Computed values

| Crystal | Space group | Case | Functional | Remark | Result |
|---|---|---|---|---|---|
| a-Al2O3 with an OH site density of 7.2 sites/nm² | - | reaction B2H6 → B2H6* (in which its B-H bond parts), 1.11 nm² supercell | r2SCAN+rVV10 | this method missed its lab check on barriers; includes a surface proton's move; one patch of a glass that a learned potential made; the slab has a lower form | activation barrier (from the adsorbed state) 0.44 eV |
| polar orthorhombic hafnia | Pca2_1 | vacant Hf site (Va_Hf), total magnetic moment 0 μB for q = 0 and 1 μB for q = -1 | HISS | the same atoms are lower as another defect; a lower electronic state was found; such values missed their lab check | vertical emission energy if radiative (electron capture at charge 0) 0.25 eV; vertical photoionization energy (hole release from charge 0) 6.72 eV |
| CoCp(CO)2 adsorbed on amorphous SiO2 with 4.1 Si-CH3 per nm² | - | adsorbed as the whole molecule, 0.69 per square nanometre | HSE06-D3//r2SCAN+rVV10 | not checked against measurements; one small patch, and a learned potential made the glass | adsorption energy (negative if bound) -0.74 eV |
| V_N near the SiO2/Si3N4 interface | - | d = 0.3 Å from interface 2 into a-Si3N4, local coordination 3 × Si | TASK | one site in one model; a metastable level in HSE06; the same calculation in HSE06 missed its lab check | transition level above valence band of amorphous Si3N4 (+1/0) 2.96 eV; transition level above valence band of amorphous Si3N4 (0/-1) 1.59 eV |
| metal-insulator-metal stack of monoclinic (010) HfO2 with (001) TiN electrodes and an additional oxygen dose of 3.7 × 10¹⁴ atoms/cm² | - | O atom (bonded to 4 Hf at 2.05 to 2.22 Å; 2.6 Å from the defect's centre; 4.5 Å into the monoclinic HfO2(010) from the electrode's outer plane) at interstitial O (2.0 Å into the monoclinic HfO2(010) from the electrode's outer plane) in a stack | PBEsol ΔSCF on r2SCAN geometries | atoms' shifts narrowly missed their lab check; one small model of the interface; includes a wider rearrangement of the stack; the shift's zero is unsure by a few tenths of an eV | core-level O 1s binding-energy shift (relative to the mean line 3 to 5.5 Å from the metal in the monoclinic HfO2(010) without the defect) 0.46 eV; initial-state part of the O 1s shift (relative to the mean line 3 to 5.5 Å from the metal in the monoclinic HfO2(010) without the defect) 0.36 eV; final-state (screening) part of the O 1s shift (relative to the mean line 3 to 5.5 Å from the metal in the monoclinic HfO2(010) without the defect) 0.10 eV |
| C15b Laves phase Cu4MgSn | - | after r2SCAN structural relaxation | LAK + Boltzmann transport with a constant mean free path | not checked against measurements | transverse orbital magnetoresistance Δρ/ρ (averaged over three axes, with field times mean free path at 100 T nm) 1.2 %; transverse orbital magnetoresistance Δρ/ρ (averaged over three axes, with field times mean free path at 1000 T nm) 60 %; longitudinal orbital magnetoresistance Δρ/ρ (averaged over three axes, with field times mean free path at 100 T nm) 0.38 %; longitudinal orbital magnetoresistance Δρ/ρ (averaged over three axes, with field times mean free path at 1000 T nm) 10 % |
| the intrinsic stacking fault on (111) in a random zinc-blende InP0.25As0.75 alloy | - | without segregation | DFT-r2SCAN | this method missed its lab check | fault energy 26.1 mJ/m² |
| Ca5Ge6Pd6 | Im-3m | after r2SCAN structural relaxation | LAK + Boltzmann transport with a constant mean free path | the same calculation in r2SCAN missed its lab check; the mean Hall coefficient's sign depends on the scattering that is assumed | ordinary weak-field Hall coefficient at 295 K (negative if electron-like) 3.57 ×10⁻¹⁰ m³/C |
| hydrogenated amorphous SiC with 42 atomic percent hydrogen (simulated as Si40C44H60) | - | reaction Si-Si + HCl → Si-Cl + H-Si of one molecule with one Si-Si bond, one representative bond, r = 2.4 Å, attacked atom Si (neighbors H ×1, C ×1, Si ×2), leaving atom Si (neighbors C ×3, Si ×1, angles to the bond 89°/111°/119°) | r2SCAN+rVV10 | the glass is a bond-switching model; other bonds change too; the highest of 2 saddles | zero-point correction to the transition-state energy (relative to the free gas and the empty glass) 0.05 eV |
| free pair of neutral argon and arsenic atoms | - | lowest electronic state found, classical scattering, repulsive part of the potential, vs. center-of-mass energy | scalar-relativistic CCSD(T) | not checked against measurements | momentum-transfer cross section (at 100 eV) 3.87 Å²; momentum-transfer cross section (at 300 eV) 2.23 Å²; momentum-transfer cross section (at 1000 eV) 1.09 Å² |
| Cu/o-ZrO2/Cu stack in short circuit ((001)-oriented Pca2_1 film, (111)-oriented metal) | - | 8 cation layers thick, fcc Cu strained to match the film, abrupt interfaces, single domain, polarization referenced to cubic fluorite | r2SCAN+rVV10 | not checked against measurements | out-of-plane zero-field polarization of the structure in the film's middle (counted from cubic fluorite) 61.7 μC/cm²; electric displacement field in the film's middle 62.6 μC/cm²; out-of-plane strain in the film's middle (relative to the bulk at the same in-plane lattice) -0.4 %; mean out-of-plane polar cation-anion offset in the bulk 0.29 Å |
| TaO⁺ + NH2⁻ channel in the electron-impact ion-pair dissociation of gas-phase TaO(NH2) | - | - | CCSD(T)//ωB97X-D3(BJ) | not checked against measurements | thermochemical threshold energy at 0 K 11.32 eV |
| gas-phase ligand exchange Ru(CH3)Cp(CO)2 + SiH2Cl2 → RuCpCl(CO)2 + SiH2ClCH3 | - | - | ωB97X-D3(BJ) | - | Ru-C distance (reacting bond in the first reactant) 2.12 Å; Ru-C Mayer bond order (reacting bond in the first reactant) 0.94; Hirshfeld charge on the Ru in the first reactant 0.33 e; Si-Cl distance (reacting bond in the second reactant) 2.04 Å; Si-Cl Mayer bond order (reacting bond in the second reactant) 1.18; Hirshfeld charge on the Si in the second reactant 0.35 e |
| amorphous ternary oxide containing gallium and zinc in a mole ratio of 5 to 1 | - | O atom (neighbours Ga at 1.80 Å (which has 4 O), Ga at 1.83 Å (3 O); 2.41 Å from the defect) at an O vacancy (charge +1; the missing O was bonded to 3 Ga; nearest metals Ga at 1.8 Å, Ga at 2.1 Å, Ga at 2.6 Å, Ga at 3.1 Å and Ga at 3.1 Å) | LAK on r2SCAN geometries | not checked against measurements; a learned potential made the glass; this form is never the stable one in HSE06 | isotropic ¹⁷O hyperfine coupling -70.0 MHz; principal ¹⁷O hyperfine value (smallest in size) -52.0 MHz; principal ¹⁷O hyperfine value (middle in size) -53.0 MHz; principal ¹⁷O hyperfine value (largest in size) -104 MHz |
| a free-standing (010) film of 6 cation layers cut from polar orthorhombic (Pca21) ZrO2 | - | polar axis c, at -1.5% biaxial strain, bare | HSE06 on r2SCAN+rVV10 geometries | not checked against measurements; the k-mesh can miss a band edge | ionisation energy (mean of both faces) 8.08 eV; electron affinity (mean of both faces) 2.78 eV; calculated band gap (counting any surface states) 5.3 eV |
| polar o-ZrO2 with 3.12% of the cations replaced by Mg and 1.56% of the O sites left vacant as compensation | - | -2% biaxial strain relative to the polar phase's (111) plane, lowest-energy orientation for this phase, one Zr31MgO63 SQS cell | r2SCAN+rVV10 | not checked against measurements | shortest edge of the pseudocubic cell 5.032 Å; middle edge of the pseudocubic cell 5.060 Å; longest edge of the pseudocubic cell 5.217 Å |
| monolayer of GeSe isostructural with SnS | - | at -2% strain along the zigzag axis with the other axis held, in a form with no polar shift, on the polar form's lattice | DFT-PBEsol | not checked against measurements | energy relative to the polar form 29.19 meV per 4-atom cell |
| InGaZnO4 (amorphous, quench rate = 270 K/ps) | - | O atom (of a hydroxyl; neighbours Ga at 1.86 Å (which has 4 O); H at 0.974 Å; 0.97 Å from the defect) at interstitial H (charge -1; as a hydroxyl; nearest metals Ga at 2.2 Å, Ga at 2.3 Å, Ga at 2.6 Å, Zn at 2.7 Å and Ga at 2.8 Å) | r2SCAN ΔSCF | a learned potential made the glass; metals trap two of the electrons, and in HSE06 such forms are almost never as stable as charge +1; includes a lasting rearrangement of the glass; without the cell's charged background, about 0.2 eV higher per unit of positive charge | core-level O 1s binding-energy shift (relative to its element's mean in the defect-free film) 1.00 eV |
| pseudomorphic Rh/Ta(100) | - | 1-monolayer film | r2SCAN+rVV10 | - | work function 4.30 eV; shortest distance from the first layer to substrate Ta 2.63 Å; Bader charge per atom of the first layer -1.01 e; magnitude of the top layer's Hirshfeld spin moment per atom 0.00 μB; top layer's d-band centre relative to the Fermi level -1.99 eV |
| 3L WSe2 (AbA/BcB/AbA) | - | stacking listed bottom to top, anions in uppercase, symmetric dual-gate doping, electronic temperature 300 K, fixed atomic positions | rev-vdW-DF2 | not checked against measurements | share of the carriers on layer 1 from the bottom with 3×10¹³ holes per cm² 0.23; share of the carriers on layer 2 from the bottom with 3×10¹³ holes per cm² 0.54; share of the carriers on layer 3 from the bottom with 3×10¹³ holes per cm² 0.23; share of the carriers on layer 1 from the bottom with 1×10¹³ holes per cm² 0.20; share of the carriers on layer 2 from the bottom with 1×10¹³ holes per cm² 0.59; share of the carriers on layer 3 from the bottom with 1×10¹³ holes per cm² 0.20 |
| the gas-phase dissociation ZnEtBr → ZnBr + C2H5 | - | - | r2SCAN-D4//ωB97X-D3(BJ) | not checked against measurements | bond dissociation energy at 0 K 2.67 eV |
| amorphous ternary oxide containing indium and zinc in a mole ratio of 1 to 1 | - | O atom (bonded to 3 In; 3.77 Å from the defect) at an O vacancy (charge 0; the missing O was bonded to 4 In; nearest metals In at 1.7 Å, In at 2.2 Å, In at 2.3 Å, In at 2.6 Å and Zn at 3.1 Å) | LAK on r2SCAN geometries | such values missed their lab check; a learned potential made the glass; includes a lasting rearrangement of the glass | quadrupole coupling C_Q of ¹⁷O 5.06 MHz |
| adsorbed SiF2 on β-Si3N4(0001) with surface densities of 6.0 nm⁻² NH2 and 6.0 nm⁻² NH | - | adsorbed as the whole molecule, 0.67 per square nanometre | r2SCAN+rVV10 | at best metastable, as a reacted form is lower in r2SCAN+rVV10 | deformation energy of the surface 0.38 eV; deformation energy of the adsorbate 0.08 eV; interaction energy of the deformed adsorbate and surface -1.76 eV; nonlocal dispersion term of the adsorption energy -0.18 eV; zero-point energy change on adsorption 0.04 eV; highest harmonic wavenumber of the adsorbate 766 cm-1 |
| indium(III) phosphide | - | substitutional Au impurity at the In site (Au_In), 1×10²⁰ cm⁻³ of defects in the -2 charge state, neglecting phonon-carrier scattering | r2SCAN + T-matrix and Boltzmann transport | this method missed its lab check on dopants that give free carriers; the defect's scattering is probably a little low | mean phonon-defect scattering rate (0.5 THz) 0.068 ns⁻¹; mean phonon-defect scattering rate (1 THz) 16 ns⁻¹; mean phonon-defect scattering rate (1.5 THz) 35 ns⁻¹; mean phonon-defect scattering rate (2 THz) 38 ns⁻¹; mean phonon-defect scattering rate (3 THz) 40 ns⁻¹ |
| one Fe atom on free-standing monolayer h-BN with a single B vacancy | - | - | r2SCAN+rVV10 | this method missed its lab check | binding energy (at its deepest site, against the free atom, positive if bound) 8.77 eV; energy relative to the free atom (at the transition state for passing through) -7.76 eV; energy relative to bulk Fe (at its deepest site) -3.89 eV; energy relative to bulk Fe (at the transition state for passing through) -2.87 eV; energy relative to an adatom on the pristine sheet (at its deepest site) -8.38 eV; energy relative to an adatom on the pristine sheet (at the transition state for passing through) -7.36 eV |
| amorphous In-Ga-Zn oxide (In:Ga:Zn = 2:1:1) | - | In atom (with a share of the trapped electrons; neighbours O at 2.12, 2.18, 2.20 and 2.33 Å; nearest metal In at 2.98 Å; 1.92 Å from the defect) at an O vacancy (charge 0; the missing O was bonded to 4 In; nearest metals In at 1.7 Å, In at 1.9 Å, In at 2.4 Å, In at 2.7 Å and In at 3.6 Å) | DFT-r2SCAN | not checked against measurements; a learned potential made the glass; with the core hole its sign may differ | initial-state In 1s binding-energy shift (relative to its element's mean in the defect-free film) 0.56 eV; initial-state In 1s binding-energy shift (relative to the same atom without the defect) 0.38 eV |
| reaction AlH(Cp)* → AlH* + (Cp)* on Al-terminated Al3Ta(110) | - | - | harmonic transition-state theory on r2SCAN+rVV10//rev-vdW-DF2 | the same calculation in rev-vdW-DF2 missed its lab check on barriers; the saddle has no imaginary mode on a rigid slab | log10 of the forward rate constant in s⁻¹ (200 °C) 4.7; log10 of the forward rate constant in s⁻¹ (300 °C) 6.1; log10 of the forward rate constant in s⁻¹ (400 °C) 7.1; log10 of the backward rate constant in s⁻¹ (300 °C, per site at unit coverages) 12.4 |
| bare Ta(110) surface | - | ordered monolayer of the thiol C6H6S (R-SH → RS* + ½ H2, R = phenyl), molecular coverage 4.35 nm⁻², 2 per periodic cell | optB88-vdW on rev-vdW-DF2 geometries | this kind of calculation missed its lab check; such changes were mostly too negative; noisy by about 0.05 eV | change in work function on coating -2.05 eV |
| CHCHCHCCH adspecies on the Si termination of NbSi2(10-12) | - | - | rev-vdW-DF2 | - | net Bader charge on the adsorbate -2.73 e; work function change on adsorption (one adsorbate per 1.53 nm²) -0.36 eV; highest harmonic wavenumber of the adsorbate 3117 cm-1 |
| PO adsorbed on the Pt(111) surface | - | - | rev-vdW-DF2 | this method missed its lab check | formation energy (against H2O(g), PH3(g) and H2(g)) -2.30 eV |
| Sc-doped wurtzite GaN with Sc on 16.7% of cation sites, filling adjacent (0001) planes one after another | - | variable-cell relaxation to zero stress, Ga40Sc8N48 supercell | DFT-HSE06 | - | lattice constant a 3.235 Å; lattice constant c 5.232 Å |
| amorphous In-Zn oxide (In:Zn = 1:2) | - | Zn atom (bonded to 4 O; 3.69 Å from the defect) at interstitial H (charge -1; as H on metal; nearest metals Zn at 1.7 Å, Zn at 1.8 Å, In at 2.1 Å, Zn at 3.1 Å and Zn at 3.7 Å) | DFT-r2SCAN | such values missed their lab check; a learned potential made the glass; usually not the lowest form at this charge | quadrupole coupling C_Q of ⁶⁷Zn 41.7 MHz; field-gradient asymmetry η 0.49 |